DFT results

r2SCAN+rVV10 predicts that Pb$_{3}$CdSe$_{4}$ (space group #166) has an average Bader volume per Pb atom of 25.2 Å³, an average Bader volume per Cd atom of 18.8 Å³ and an average Bader volume per Se atom of 30.9 Å³.
r²SCAN gives CaHf4S8 (space group R-3m) a C$_{11}$ of 144 GPa, a C$_{12}$ of 31.5 GPa, a C$_{13}$ of 20.8 GPa, a C$_{33}$ of 51.1 GPa, a C$_{44}$ of 23.4 GPa and a C$_{14}$ of -7.8 GPa.
r²SCAN gives Hf$_{6}$CoAl$_{2}$ (space group #189) an average net Bader charge per Hf atom of 0.82 e, an average net Bader charge per Co atom of -2.20 e and an average net Bader charge per Al atom of -1.36 e.
r²SCAN predicts that Pd3AgS (space group Pma2) has a real part of the dielectric function at 633 nm of 0.43 and an imaginary part of the dielectric constant at a wavelength of 633 nm of 13.
r²SCAN gives Y$_{12}$Co$_{6}$Sn (space group #204) a total DOS at the Fermi energy calculated with SOC of 0.53 per eV per atom.
r2SCAN+U+rVV10 gives KMnTiCl6 (space group C2/c) an effective mass of electrons of 18.00 m₀.
r²SCAN gives Zr$_{2}$Co$_{2}$Zn$_{3}$ (space group #12) a smallest cobalt–cobalt separation d$_{min}$ of 2.21 Å, a minimum cobalt–zinc bond distance d$_{min}$ of 2.41 Å and a minimum zirconium–cobalt bond distance d$_{min}$ of 2.60 Å.
HSE gives BaAg$_{2}$O$_{2}$ (space group #141) a calculated VBM–CBM gap of 3.06 eV.